Calculated properties

## Sc3InGa2N6 (R3)
DFT-PBE results
electron effective mass: 0.20 electron masses

## Si$_9$Ge$_3$N$_{16}$ (P1)
DFT (LDA) results
electron effective mass: 0.57 electron masses

## LaLuZr$_2$O$_7$ (Imma)
DFT-PBE results
electron effective mass: 0.67 electron masses

## Li$_2$Ag$_2$SO (Immm)
DFT-r2SCAN results
electron effective mass: 0.36 electron masses

## Sn5GeN8 (Pm)
DFT (LDA) results
remark: doubtful: the gap is so narrow that the bands may be inverted
electron effective mass: 0.12 electron masses

## Sc4InN5 (C2/m)
DFT-PBEsol results
electron effective mass: 0.41 electron masses

## YAgF$_4$ (R-3m)
DFT-PBE results
electron effective mass: 0.62 electron masses

## Li$_4$BaP$_2$ (I4$_1$/amd)
DFT-PBEsol results
electron effective mass: 0.66 electron masses

## Ge2HfSi3N8 (Pm)
DFT-PBEsol results
electron effective mass: 0.40 electron masses

## SnZnSe$_2$ (R3m)
PBE+D3(BJ) results
electron effective mass: 0.34 electron masses

## SrPbZrHfO$_6$ (I-4)
optB88-vdW results
remark: doubtful
electron effective mass: 0.49 electron masses

## spinel MgIn$_2$O$_4$
AM05 results
electron effective mass: 0.24 electron masses

## Cs$_2$Pb$_2$BrCl$_5$ (I4/mmm)
DFT-PBEsol results
electron effective mass: 0.23 electron masses

## TiGeSi$_2$N$_4$O$_2$ (P1)
r2SCAN+D3(BJ)-ATM results
remark: doubtful
electron effective mass: 2.15 electron masses

## HfSnSe4 (C2)
r2SCAN+rVV10 results
electron effective mass: 0.57 electron masses

## Cs2Rb3KBr6 (Cmmm)
DFT-r2SCAN results
electron effective mass: 0.34 electron masses

## YScGaAl$_3$N$_6$ (C2)
DFT (LDA) results
remark: doubtful
electron effective mass: 0.44 electron masses

## PbGePBr (Pmn2$_1$)
rev-vdW-DF2 results
electron effective mass: 0.33 electron masses

## Li$_2$SeO$_4$ (P2$_1$/c)
DFT-PBEsol results
electron effective mass: 0.75 electron masses

## Sr$_2$HfSnO$_6$ (I4/m)
DFT-PBEsol results
electron effective mass: 0.38 electron masses

## Zn$_2$PI (R3m), atomically thin sheet, 3 layers
rev-vdW-DF2 results
electron effective mass: 0.16 electron masses

## GaAl$_3$PSb$_3$ (Pm)
DFT-PBEsol results
electron effective mass: 0.22 electron masses

## Sn$_3$S$_5$Se (Cm)
GLLB-SC results
remark: doubtful
electron effective mass: 0.40 electron masses

## TiWO$_5$ (Pmn2$_1$)
revPBE results
electron effective mass: 0.83 electron masses